insertion MoOCl4(g) + GeH2(g) → MoO(GeH2Cl)Cl3(g) by ωB97X-D3(BJ) → Hirshfeld charge on the Mo in the product 0.70 e, Hirshfeld charge on the Ge in the product 0.21 e
the gas-phase oxidative addition Mo(CH2CHCHCH2)2 + HCl → MoH(CH2CHCHCH2)2Cl by ωB97X-D3(BJ) (remark: a species has a lower, rearranged form) → Hirshfeld charge on the Mo in the product 0.53 e